{"formula": "PbSnZnSe3", "sg": "I4mm", "case": "at 2 GPa", "xc": "v2-sregTM", "remark": "doubtful: the average over energy may be far from the value at the Fermi level itself, and can even change the other way", "density of states within about 0.2 eV of the Fermi level [states/eV per atom]": 0.112}
{"formula": "Ag1 Ti7", "sg": "Fm-3m", "xc": "rMS-RPBEl", "remark": "doubtful: the average over energy may be far from the value at the Fermi level itself, and can even change the other way", "density of states within about 0.2 eV of the Fermi level [states/eV per atom]": 1.840}
{"formula": "Cu1 In2 Ni1 Rh1", "sg": "P3m1", "case": "under 3 GPa pressure", "xc": "DFT (PBEsol)", "density of states within about 0.2 eV of the Fermi level [states/eV per atom]": 0.535}
{"formula": "Ag4 Au4 Ge1", "sg": "I4/mmm", "case": "cell parameters taken from Au4Ag4Sn", "xc": "hybrid DFT (HSE06)", "density of states within about 0.2 eV of the Fermi level [states/eV per atom]": 0.248}
{"formula": "CaCo2Pb2", "sg": "I4/mmm", "xc": "LAK", "density of states within about 0.2 eV of the Fermi level [states/eV per atom]": 0.392}
{"formula": "ordered BaZnGe0.5Sn0.5", "sg": "P-6m2", "case": "+1.5% [0001] uniaxial strain", "xc": "TASK", "density of states within about 0.2 eV of the Fermi level [states/eV per atom]": 0.171}
{"formula": "Cu1 Zn7", "sg": "Fmmm", "xc": "HSE12", "density of states within about 0.2 eV of the Fermi level [states/eV per atom]": 0.237}
{"formula": "NbPt2", "sg": "Fd-3m", "xc": "r2SCAN+SOC", "density of states within about 0.2 eV of the Fermi level [states/eV per atom]": 1.193}
{"formula": "L12 TiPt3", "case": "+1% [001] uniaxial strain", "xc": "hybrid DFT (HSE06)", "remark": "doubtful", "density of states within about 0.2 eV of the Fermi level [states/eV per atom]": 0.221}
{"formula": "In2GeO2", "sg": "I4/mmm", "xc": "DFT (r2SCAN)", "density of states within about 0.2 eV of the Fermi level [states/eV per atom]": 0.457}
{"formula": "Li1 Ni4 Sc1", "sg": "F-43m", "case": "cell parameters taken from ScNi4Cu", "xc": "hybrid DFT (HSE06)", "remark": "doubtful: the average over energy may be far from the value at the Fermi level itself, and can even change the other way", "density of states within about 0.2 eV of the Fermi level [states/eV per atom]": 0.504}
{"formula": "Co2 Ni1 Si3 Ti3", "sg": "Cm", "xc": "DFT (r2SCAN)", "density of states within about 0.2 eV of the Fermi level [states/eV per atom]": 0.526}
{"formula": "Nb1 Rh5 V4", "sg": "P4/mmm", "case": "under uniaxial strain of +2.4% in the [100] direction, other dimensions fixed", "xc": "optPBE-vdW", "density of states within about 0.2 eV of the Fermi level [states/eV per atom]": 1.144}
{"formula": "Ir2 Ru3 Si5", "sg": "C2/m", "xc": "DFT (PBEsol)", "density of states within about 0.2 eV of the Fermi level [states/eV per atom]": 0.201}
{"formula": "Fe1 Ir2 Mo1", "sg": "P4/mmm", "xc": "DFT (LDA)", "density of states within about 0.2 eV of the Fermi level [states/eV per atom]": 0.756, "mean Fermi velocity [10⁵ m/s]": 4.114}
{"formula": "Hf2 S4 Te2 V1", "sg": "P3m1", "xc": "r2SCAN+D3(BJ)", "density of states within about 0.2 eV of the Fermi level [states/eV per atom]": 0.362, "spin polarisation near the Fermi level [%]": 61.34, "largest spin moment on one atom [μB]": 1.601}
{"formula": "Ge3 Ta5 Ti1", "sg": "R3", "xc": "hybrid DFT (HSE06)", "density of states within about 0.2 eV of the Fermi level [states/eV per atom]": 0.328}
{"formula": "Ca2 Ga3 Hg4 Mg1", "sg": "P-4m2", "case": "cell parameters taken from Ca2MgAu4Ga3", "xc": "DFT (LDA)", "density of states within about 0.2 eV of the Fermi level [states/eV per atom]": 0.385}
{"formula": "F2 Mn2 O1 Se2 Sr2", "sg": "I4/mmm", "case": "FM ordering", "xc": "BEEF-vdW", "density of states within about 0.2 eV of the Fermi level [states/eV per atom]": 0.359, "spin polarisation near the Fermi level [%]": 14.21, "largest spin moment on one atom [μB]": 4.062}
{"formula": "bcc Sb", "case": "under 2 GPa pressure", "xc": "LDA (VWN)", "density of states within about 0.2 eV of the Fermi level [states/eV per atom]": 0.615, "mean Fermi velocity [10⁵ m/s]": 14.26}
{"formula": "B1 Ni1 Ta1", "sg": "Cmcm", "xc": "BEEF-vdW", "density of states within about 0.2 eV of the Fermi level [states/eV per atom]": 0.357}
{"formula": "C2 N2 Ta1 W3", "sg": "Cm", "case": "+0.8% [001] uniaxial strain", "xc": "optB88-vdW", "density of states within about 0.2 eV of the Fermi level [states/eV per atom]": 0.231}
{"formula": "Co1 Ru1 Sc4", "sg": "I422", "case": "under 4 GPa pressure", "xc": "hybrid DFT (HSE06)", "density of states within about 0.2 eV of the Fermi level [states/eV per atom]": 0.654}
{"formula": "Cu1 La1 Pd1 Zn1", "sg": "R3m", "xc": "DFT (r2SCAN)", "density of states within about 0.2 eV of the Fermi level [states/eV per atom]": 0.581, "mean Fermi velocity [10⁵ m/s]": 5.151}